{"formula": "PbSi₃O₈", "sg": "Immm, No. 71", "xc": "PBE0", "formation energy [eV atom⁻¹]": -2.05}
{"formula": "CaSiN₂", "sg": "Cc, No. 9", "xc": "DFT (r2SCAN)", "formation energy [eV atom⁻¹]": -1.43}
{"formula": "cerium thorium oxide CeTh₂O₆", "sg": "Immm, No. 71", "xc": "DFT (r2SCAN)", "formation energy [eV atom⁻¹]": -4.03}
{"formula": "intermetallic Th₇In₉", "sg": "Amm2, No. 38", "xc": "DFT (PBE)", "formation energy [eV atom⁻¹]": -0.30}
{"formula": "Nb3Mo4Pd", "sg": "Im-3m", "xc": "rev-vdW-DF2", "formation energy [eV atom⁻¹]": -0.01}
{"formula": "hafnium molybdenum silicide HfMoSi", "sg": "F-43m, No. 216", "xc": "DFT (PBE)", "formation energy [eV atom⁻¹]": 0.37}
{"formula": "intermetallic CsRh₂PbBi", "sg": "I4mm, No. 107", "xc": "DFT (r2SCAN)", "formation energy [eV atom⁻¹]": -0.27}
{"formula": "ZrIBr", "sg": "P2₁/m, No. 11", "xc": "r2SCAN+rVV10", "formation energy [eV atom⁻¹]": -1.25}
{"formula": "intermetallic CoRuAl₂", "sg": "Fm-3m, No. 225", "xc": "DFT (r2SCAN)", "formation energy [eV atom⁻¹]": -0.64}
{"formula": "SeCl₂", "sg": "P4₁2₁2, No. 92", "xc": "r2SCAN+D4", "formation energy [eV atom⁻¹]": -0.31}
{"formula": "Ba2SrZr2O7", "sg": "I4/mmm", "xc": "DFT (r2SCAN)", "formation energy [eV atom⁻¹]": -3.45}
{"formula": "TaH2", "sg": "Fm-3m", "case": "no spin", "xc": "DFT (r2SCAN)", "formation energy [eV atom⁻¹]": -0.11}